Simulation summary

Compound	Space group	Theory	Effective mass of holes at an angle of 4° to [10−1] [m_e]	m_h at 24° to [100] [m_e]
C14H12MnNO3	P-1, #2	r2SCAN+rVV10	5.9	8.6